Simulation summary

clean Ru(0001), bis(ethylcyclopentadienyl)ruthenium adsorbed on a full inhibitor layer of 1,3-dimethylimidazol-2-ylidene (bound by IMe → C5H7N2* + ½ H2; 3.8 per nm²), 1.57 nm² supercell, gas pressure 10 Pa
functional: transition-state theory on optB88-vdW//r²SCAN+rVV10
remark: not checked against measurements; with estimated vibrations
log10 of the equilibrium fractional coverage by the intact molecule, ignoring reactions (250 °C): -7.2

Ni + Pd system (two neutral atoms in free space), lowest-energy spin-unrestricted solution found
functional: scalar-relativistic r²SCAN
remark: spin-contaminated, so the true ground state's may differ
net number of unpaired spins (0.5 Å apart): 0.00
net number of unpaired spins (1.1 Å apart): 0.00
net number of unpaired spins (1.2 Å apart): 0.00

amorphous In-Zn oxide (In:Zn = 1:1), H atom (neighbours Zn at 1.63 Å (which has 3 O), Zn at 1.87 Å (4 O), In at 2.42 Å (5 O); nearest O at 2.20 and 2.65 Å) at interstitial H (charge 0; as H on metal; nearest metals Zn at 1.6 Å, Zn at 1.9 Å, In at 2.4 Å, Zn at 3.1 Å and Zn at 3.2 Å)
functional: HSE06 on r²SCAN geometries
remark: a learned potential made the glass; the structure isn't a minimum in HSE06; this form is never the stable one in HSE06
isotropic ¹H hyperfine coupling: 615 MHz
principal ¹H hyperfine value (smallest in size): 614 MHz
principal ¹H hyperfine value (middle in size): 615 MHz
principal ¹H hyperfine value (largest in size): 617 MHz

gas-phase dissociative ionization e⁻ + BMe3(NCMe) → BMe2(NCMe) + CH3⁺ + 2 e⁻, NCMe: acetonitrile
functional: B2GP-PLYP-D3(BJ)//ωB97X-D3(BJ)
remark: not checked against measurements
thermochemical threshold energy at 0 K: 12.41 eV

low-density amorphous InGaZnO4 (5.24 g/cm³), O atom (bonded to 1 Ga and 2 Zn; to 1 In, 1 Ga and 1 Zn without the defect; 2.87 Å from the defect) at interstitial H (charge -1; as a hydroxyl; nearest metals Zn at 2.4 Å, Ga at 2.6 Å, In at 2.6 Å, In at 2.7 Å and Ga at 2.9 Å)
functional: HSE06 on r²SCAN geometries
remark: such values missed their lab check; a learned potential made the glass; metals trap two of the electrons, and in HSE06 such forms are almost never as stable as charge +1; the sign means little, as η is near 1
quadrupole coupling C_Q of ¹⁷O: -4.00 MHz

amorphous In-Zn oxide (In:Zn = 1:2), O atom (bonded to 1 In and 3 Zn; 3.71 Å from the defect) at interstitial H (charge -1; as a hydroxyl; nearest metals Zn at 2.4 Å, In at 2.4 Å, In at 2.8 Å, Zn at 3.0 Å and In at 3.0 Å)
functional: HSE06 on r²SCAN geometries
remark: such values missed their lab check; a learned potential made the glass; it may ionize in a larger cell; metals trap two of the electrons, and in HSE06 such forms are almost never as stable as charge +1
quadrupole coupling C_Q of ¹⁷O: 3.04 MHz

the antiphase boundary on (0 1 1) with displacement vector 1/2[1 0 0] in fluorite CoSi2
functional: RPBE
remark: not checked against measurements
antiphase boundary energy: 0.344 J/m²

the intermediate in the aqueous cleavage of the Si-N bond of Si(OH)3-NH2 (a cluster model of silicon nitride) by acid hydrolysis with H3O⁺, 1 further explicit water, etchant at 1 mol/L, associative path; at this point: adduct
functional: ωB97M-V/SMD//B3LYP-D4
Si-N Wiberg bond order (bond to the leaving group): 0.47
intrinsic atomic orbital charge on the central Si: 1.89 e
intrinsic atomic orbital charge on the leaving N: -0.77 e

dissociation of an isolated GeH2I2 molecule into GeH2I and I⁻ upon capture of a free electron
functional: r²SCAN-D4//ωB97X-D3(BJ)
remark: not checked against measurements
thermochemical threshold energy at 0 K: -0.36 eV

conversion of Si3H8* + Cl* into SiH3SiH2SiH2* + HCl* on the Si-terminated IrSi(011) slab (bulk cell with b < a < c)
functional: r²SCAN+rVV10//rev-vdW-DF2
remark: not checked against measurements; an adsorbate has partly split
reaction energy (each species adsorbed separately): -0.86 eV

bare alpha-Al2O3 (0001), surface O atom (bonded to 5 Al; 2.1 Å below the adsorbate-free surface's top heavy atom; one of 3 alike) beside reacted SiMeCl3 (split into CH3Cl2Si (on Al and O) and Cl (on Al)), adsorbate coverage of 0.73 per nm²
functional: r²SCAN+rVV10
remark: other products may be lower
shortest bond length O-Al: 1.88 Å
longest bond length O-Al: 2.26 Å

monoclinic hafnium oxide in P2_1/c, no. 14, Co at an interstitial site (Co_i), net magnetization 1 μB (q = +2), 2 μB (q = +1)
functional: DD-r²SCAN
remark: a lower electronic state was found; such barriers missed their lab check, and real ones can be far lower
classical capture barrier from the configuration-coordinate curves (electron capture at charge +2): 0.65 eV
Marcus capture barrier (electron capture at charge +2): 0.61 eV

amorphous In-Ga oxide (In:Ga = 3:1), In atom (bonded to 6 O; 3.60 Å from the defect) at interstitial H (charge -1; as a hydroxyl; nearest metals In at 2.5 Å, In at 2.7 Å, In at 2.7 Å, In at 2.7 Å and In at 2.8 Å)
functional: r2SCAN
remark: such values missed their lab check, which had only other elements; a learned potential made the glass; it may ionize in a larger cell; metals trap two of the electrons, and in HSE06 such forms are almost never as stable as charge +1
quadrupole coupling C_Q of ¹¹⁵In: -182 MHz
field-gradient asymmetry η: 0.87

missing O atom near the interface of amorphous HfO2 with amorphous InGaZn4O7, 1.8 Å into the amorphous InGaZn4O7 from interface 1, total charge 0, reaction: the O vacancy + H2 → 2 H on its cations
functional: RPBE
remark: one path at one site in one model; more than one step, with one saddle converged; not checked against measurements
reverse barrier: 0.73 eV

Mo2C in Pbcn, H migration by the interstitial mechanism
functional: r2SCAN
remark: not checked against measurements
migration barrier for diffusion in three dimensions (without zero-point energy): 1.05 eV
migration barrier for diffusion in three dimensions (with zero-point energy): 1.12 eV

free-standing GaS monolayer with an Sn adatom
functional: dielectric-dependent range-separated hybrid r²SCAN
remark: such values missed their lab check
transition level above valence band (0/-1): 3.44 eV
transition level below conduction band (0/-1): 0.85 eV
transition level relative to the vacuum level (0/-1): -3.90 eV

the gas-phase dissociation InOI⁺ (rearranged) → InO⁺ (as loosely held pieces) + I
functional: ωB97M-V//ωB97X-D3(BJ)
remark: not checked against measurements
dissociation energy at 0 K: 3.17 eV

clean Cu(111), reaction Zr(NMe2)4 → C8H23N4Zr* + H* (by C-H scission; Zr(NMe2)4 = tetrakis(dimethylamido)zirconium) at a full inhibitor layer of butanethiol (bound by BuSH → C4H9S* + ½ H2; 6.1 per nm²), less one molecule per cell,, simulation cell cross-section 1.48 nm²
functional: r²SCAN+rVV10
remark: not checked against measurements
transition-state energy (relative to the separated reactants): 2.21 eV
activation barrier (from the adsorbed state): 2.90 eV
shift of the transition-state energy by the inhibitor (inhibited less uninhibited surface, each at its best site): 3.42 eV

clean NiSi(010) (Pnma setting, b the shortest axis), Br atom (bonded to H, and to Ni of the surface) of intact adsorbed HBr, adsorbate coverage of 0.89 per nm²
functional: PBEsol ΔSCF on r²SCAN+rVV10 geometries
remark: not checked against measurements; the thin slab distorts; the surface is metastable, as it has a lower form; at best metastable, as a reacted form is lower
core-level Br 3d5/2 binding-energy shift (relative to Br bonded to H in gaseous HBr, after adding the adsorbate-free surface's work function): -1.97 eV

nitrogen-on-oxygen substitutional defect in amorphous indium-gallium-zinc oxide (In:Ga:Zn molar ratio of 2:1:1), per-site values, averaged
functional: HSE06 (relaxed in HSE06)
remark: a learned potential made the glass; not checked against measurements, and a related check on crystals missed; the RPA puts such levels lower in energy
transition level below conduction band (+1/-1): 0.78 eV

rhombohedral barium titanate in R3m, no. 160, substitutional F impurity at the O site (FO), optimal growth conditions for doping, F at -5.43 eV and O at -4.86 eV on a chemical-potential scale where the pure elements are 0
functional: r²SCAN with HSE06 band edges
remark: not checked against measurements
formation energy with Fermi level at valence band top (charge +1): -3.49 eV
formation energy with Fermi level at valence band top (charge 0): 0.04 eV
formation energy with Fermi level in mid gap: -1.51 eV

zinc-blende gallium arsenide, S–Si defect pair (SAs–SiAs), Cs-symmetric defect, net charge 0
functional: RPBE at r²SCAN's lattice
mean distance from Si to 4 Ga neighbours (for the defect's Si, 64-site cell, one k-point): 2.367 Å
mean distance from S to 4 Ga neighbours (for the defect's S, 64-site cell, one k-point): 2.482 Å

clean Co(0001), C atom (in CH3Ga; bonded to 3 H and Ga) of reacted GaMe3 (split into CH3Ga (on Co) and 2 × CH3 (on Co)), adsorbate coverage of 1.19 per nm²
functional: PBEsol ΔSCF on r²SCAN+rVV10 geometries
remark: its lab check passed, but had no case like this; other products may be lower; the hole is probably overscreened in this small cell
core-level C 1s binding energy (from the Fermi level, calibrated to one measured line): 284.01 eV

alpha-quartz silica, Al–H defect pair (Al_Si–H_i), charge state +1, total spin 1/2, approximate point group C1
functional: DD-PBE0 on HSE06 geometries
remark: HSE06, which gave the structure, may spread the hole too far
net spin on all the Al atoms: -0.01 electrons
net spin on all the H atoms: 0.00 electrons
net spin on all the O atoms: 1.03 electrons
net spin on all the Si atoms: -0.01 electrons

rock salt AlN with B on 6.25% of the cation sites, stress-free, one quasi-random Al45B3N48 cell
functional: PBEsol
remark: the same calculation in r2SCAN+rVV10 missed its lab check
energy relative to the wurtzite phase: 275.6 meV per formula unit

surface step BHOC(CH3)(CHC(CH3)(O))* → BOC(CH3)(CHC(CH3)(O))* + H* on the Ni(111) surface
functional: harmonic transition-state theory on RPBE//rev-vdW-DF2
log10 of the forward rate constant in s⁻¹ (200 °C): 11.6
log10 of the forward rate constant in s⁻¹ (300 °C): 12.1
log10 of the forward rate constant in s⁻¹ (400 °C): 12.4
log10 of the backward rate constant in s⁻¹ (300 °C, per site at unit coverages): 10.7

β-Si3N4(0001) with 6.0 OH and 6.0 NH per nm², carrying the product of O-H* + MoO2(acac)2 → O-MoO2(acac)* + Hacac, H2 adsorbed, simulation cell cross-section 1.50 nm²
functional: transition-state theory on r²SCAN+rVV10
remark: not checked against measurements; the slab has a lower form
log10 of the prefactor of molecular desorption in s⁻¹ (250 °C): 12.2
log10 of the rate constant of molecular desorption in s⁻¹ (150 °C): 12.7
log10 of the rate constant of molecular desorption in s⁻¹ (250 °C): 12.6
log10 of the rate constant of molecular desorption in s⁻¹ (350 °C): 12.5
log10 of the rate constant of molecular desorption in s⁻¹ (450 °C): 12.4

reaction Si2H6* + I* → SiH3SiH2* + HI* on Si-terminated ZrSi2(021) (axes c < a < b)
functional: optB88-vdW//rev-vdW-DF2
remark: not checked against measurements; a pose with a barely broken bond is lower
reaction energy (each species adsorbed separately): 0.63 eV

gaseous ZnEt(OEt), name: ethoxo(ethyl)zinc
functional: binary-encounter-Bethe (BEB) theory on Hartree-Fock orbitals with an ωB97M-V threshold
remark: not checked against measurements
peak total electron-impact ionization cross section: 15.1 Å²
electron energy at the peak of the ionization cross section: 81 eV

clean W(110), reaction [C4H10O3P]* + MoCl5 → Cl* + [C4H10O3P]MoCl4* at a full inhibitor layer of butylphosphonic acid (bound by BuPO3H2 → PC4H10O3* + ½ H2; 5.4 per nm²), less one molecule per cell,, simulation cell cross-section 1.48 nm²
functional: rev-vdW-DF2//r²SCAN+rVV10
remark: not checked against measurements; the reference layer relaxed to a lower form
reaction energy (from the separated reactants to the adsorbed products): -2.27 eV

a single Ir adatom at a B step (with a triangular microfacet), with Ti in every second site of its edge, of Ir(111)
functional: r²SCAN+rVV10
remark: this method missed its lab check on barriers; the adatom is metastable, as it's lower once it enters or rearranges the surface; the added element's arrangement is assumed
hopping barrier on the upper terrace: 0.387 eV
hopping barrier along the step's foot: 0.885 eV
barrier for descending the step by a hop, from its upper edge: 0.638 eV
Ehrlich-Schwoebel barrier by a hop (descent saddle less terrace saddle): -0.226 eV

Ni3Si in Pm-3m, (110) top surface, current in that plane and perpendicular to [001], single crystal with fully diffuse surfaces
functional: r²SCAN + a Boltzmann size-effect model
remark: not checked against measurements; its bulk resistivity comes from a calculation that missed its lab check
thin-film resistivity at 295 K (5 nm thick): 70.2 μΩ cm
thin-film resistivity at 295 K (10 nm thick): 52.9 μΩ cm
thin-film resistivity at 295 K (20 nm thick): 43.8 μΩ cm